crystal & space group & case & functional & result \\
\hline
LiSr24Ca7O32 & #160 & - & r2SCAN & D_calc 4.59 g/cm³; formation energy ΔEcp relative to the most competing phases 52 meV/atom; cohesive energy Ec 5.28 eV per atom; electronic density of states at the Fermi level N(EF) 0.33 per eV per atom \\
SrZnSiS4 & Ama2 & - & HSE06 & total magnetic moment per atom 0.00 μB/atom \\
BiInS2 & #2 & - & r2SCAN & modulus of rigidity 12 GPa; Young's modulus E 31 GPa \\
Pd8Ga2Te & #123 & - & r2SCAN & V/N 15.9 Å³ per atom \\
Fe5Co6Ge & Immm & (011) surface & r2SCAN & surface energy per unit area 2.51 J/m^2 \\
Ba2PbBi2 & #71 & - & r²SCAN+rVV10 & formation energy E_f of the most favorable swap defect between two different elements 0.27 eV \\
Al4SnC4 & P63mc & (0001) surface & r2SCAN & surface energy per unit area 1.21 J/m^2 \\
FeTa3S6 & #182 & - & r²SCAN+U & modulus of rigidity 57 GPa; Young's modulus E 139 GPa \\